DFT-HSE06 run on α-alumina, W_i, net spin 1 μB at charge +1 and 0 μB at charge 0 (remark: such values missed their lab check) finished: relaxation energy (charge +1, from the geometry of charge 0) = 1.10 eV, Huang Rhys factor (charge +1, from the geometry of charge 0) = 13, effective phonon energy (charge +1, along the +1/0 configuration coordinate) = 77 meV, relaxation energy (charge 0, from the geometry of charge +1) = 1.08 eV, Huang Rhys factor (charge 0, from the geometry of charge +1) = 13, effective phonon energy (charge 0, along the +1/0 configuration coordinate) = 76 meV
DFT-HSE06 run on CdTe (cadmium telluride), Mo_Cd, net spin 3 μB at charge +1 and 4 μB at charge 0 (remark: such values missed their lab check) finished: relaxation energy (charge +1, from the geometry of charge 0) = 0.31 eV, Huang Rhys factor (charge +1, from the geometry of charge 0) = 37, effective phonon energy (charge +1, along the +1/0 configuration coordinate) = 8 meV, relaxation energy (charge 0, from the geometry of charge +1) = 0.30 eV, Huang Rhys factor (charge 0, from the geometry of charge +1) = 35, effective phonon energy (charge 0, along the +1/0 configuration coordinate) = 8 meV
DFT-HSE06 run on 3C-silicon carbide, Pt_Si, net spin 2 μB at charge 0 and 3 μB at charge -1 (remark: the spin is unsure; such values missed their lab check) finished: relaxation energy (charge 0, from the geometry of charge -1) = 0.29 eV, Huang Rhys factor (charge 0, from the geometry of charge -1) = 4.4, effective phonon energy (charge 0, along the 0/-1 configuration coordinate) = 55 meV, relaxation energy (charge -1, from the geometry of charge 0) = 0.30 eV, Huang Rhys factor (charge -1, from the geometry of charge 0) = 4.5, effective phonon energy (charge -1, along the 0/-1 configuration coordinate) = 58 meV
DFT-r2SCAN run on AlN (aluminum nitride), V_Al–Ca_Al complex, net spin 1 μB at charge -1 and 2 μB at charge -2, in a metastable form at charge -2 (remark: the spin is unsure; a lower electronic state was found; the pair isn't bound at some charges; such values missed their lab check) finished: relaxation energy (charge -1, from the geometry of charge -2) = 1.22 eV, Huang Rhys factor (charge -1, from the geometry of charge -2) = 26, effective phonon energy (charge -1, along the -1/-2 configuration coordinate) = 43 meV, relaxation energy (charge -2, from the geometry of charge -1) = 1.19 eV, Huang Rhys factor (charge -2, from the geometry of charge -1) = 24, effective phonon energy (charge -2, along the -1/-2 configuration coordinate) = 44 meV
HISS run on rutile titanium dioxide (P42/mnm), Au_Ti, net spin 1 μB at charge 0 and 0 μB at charge -1, in a metastable form at charge 0 and -1 (remark: one charge is never the lowest (negative U); depends on the cell's size; a lower state was found; such values missed their lab check) finished: relaxation energy (charge 0, from the geometry of charge -1) = 1.19 eV, Huang Rhys factor (charge 0, from the geometry of charge -1) = 23, effective phonon energy (charge 0, along the 0/-1 configuration coordinate) = 46 meV, relaxation energy (charge -1, from the geometry of charge 0) = 1.26 eV, Huang Rhys factor (charge -1, from the geometry of charge 0) = 26, effective phonon energy (charge -1, along the 0/-1 configuration coordinate) = 42 meV
DFT-HSE06 run on HfZrO4 (Pc), interstitial O, net spin 0 μB at charge 0 and 1 μB at charge -1 (remark: a lower electronic state was found; one charge is never the lowest (negative U); such values missed their lab check) finished: relaxation energy (charge 0, from the geometry of charge -1) = 2.87 eV, Huang Rhys factor (charge 0, from the geometry of charge -1) = 48, effective phonon energy (charge 0, along the 0/-1 configuration coordinate) = 58 meV, effective phonon energy (charge -1, along the 0/-1 configuration coordinate) = 42 meV
DFT-HSE06 run on wurtzite ZnO (P63mc), Te on O's site, net spin 1 μB at charge +1 and 0 μB at charge 0 (remark: such values missed their lab check) finished: relaxation energy (charge +1, from the geometry of charge 0) = 0.59 eV, Huang Rhys factor (charge +1, from the geometry of charge 0) = 20, effective phonon energy (charge +1, along the +1/0 configuration coordinate) = 22 meV, relaxation energy (charge 0, from the geometry of charge +1) = 0.63 eV, Huang Rhys factor (charge 0, from the geometry of charge +1) = 21, effective phonon energy (charge 0, along the +1/0 configuration coordinate) = 23 meV
DD-r²SCAN run on diamond cubic Si (Fd-3m), Ge on Si's site next to interstitial C, net spin 1 μB at charge +1 and 0 μB at charge 0 (remark: such values missed their lab check) finished: relaxation energy (charge +1, from the geometry of charge 0) = 0.10 eV, Huang Rhys factor (charge +1, from the geometry of charge 0) = 3.1, effective phonon energy (charge +1, along the +1/0 configuration coordinate) = 33 meV, relaxation energy (charge 0, from the geometry of charge +1) = 0.11 eV, Huang Rhys factor (charge 0, from the geometry of charge +1) = 3.1, effective phonon energy (charge 0, along the +1/0 configuration coordinate) = 34 meV
DFT-HSE06 run on β-silicon nitride (P63/m), V_N–Hf_Si complex, on the N site with 3 Si neighbours at a mean 1.73 Å, net spin 1 μB at charge 0 and 0 μB at charge -1 (remark: such values missed their lab check) finished: relaxation energy (charge 0, from the geometry of charge -1) = 0.75 eV, Huang Rhys factor (charge 0, from the geometry of charge -1) = 15, effective phonon energy (charge 0, along the 0/-1 configuration coordinate) = 41 meV, relaxation energy (charge -1, from the geometry of charge 0) = 0.76 eV, Huang Rhys factor (charge -1, from the geometry of charge 0) = 15, effective phonon energy (charge -1, along the 0/-1 configuration coordinate) = 43 meV
DFT-r2SCAN run on monoclinic HfO2 (P21/c), Ti on Hf's site next to interstitial N, net spin 0 μB at charge +1 and 1 μB at charge 0, in a metastable form at charge 0 (remark: one charge is never the lowest (negative U); such values missed their lab check) finished: relaxation energy (charge +1, from the geometry of charge 0) = 0.85 eV, Huang Rhys factor (charge +1, from the geometry of charge 0) = 16, effective phonon energy (charge +1, along the +1/0 configuration coordinate) = 46 meV, relaxation energy (charge 0, from the geometry of charge +1) = 0.84 eV, Huang Rhys factor (charge 0, from the geometry of charge +1) = 16, effective phonon energy (charge 0, along the +1/0 configuration coordinate) = 44 meV
DFT-r2SCAN run on GaN (gallium nitride), V_Ga–Al_Ga complex, net spin 2 μB at charge -1 and 1 μB at charge -2 (remark: such values missed their lab check) finished: relaxation energy (charge -1, from the geometry of charge -2) = 0.35 eV, Huang Rhys factor (charge -1, from the geometry of charge -2) = 7.6, effective phonon energy (charge -1, along the -1/-2 configuration coordinate) = 34 meV, relaxation energy (charge -2, from the geometry of charge -1) = 0.36 eV, Huang Rhys factor (charge -2, from the geometry of charge -1) = 7.4, effective phonon energy (charge -2, along the -1/-2 configuration coordinate) = 38 meV
DFT-r2SCAN run on α-quartz silica, F_i–N_O complex, net spin 0 μB at charge 0 and 1 μB at charge -1 (remark: a lower electronic state was found; such values missed their lab check) finished: relaxation energy (charge 0, from the geometry of charge -1) = 3.06 eV
DFT-HSE06 run on Ge (germanium), Sn_Ge–S_Ge complex, net spin 0 μB at charge +2 and 1 μB at charge +1 (remark: such values missed their lab check) finished: relaxation energy (charge +2, from the geometry of charge +1) = 0.04 eV, Huang Rhys factor (charge +2, from the geometry of charge +1) = 2.4, effective phonon energy (charge +2, along the +2/+1 configuration coordinate) = 15 meV, relaxation energy (charge +1, from the geometry of charge +2) = 0.03 eV, Huang Rhys factor (charge +1, from the geometry of charge +2) = 2.2, effective phonon energy (charge +1, along the +2/+1 configuration coordinate) = 14 meV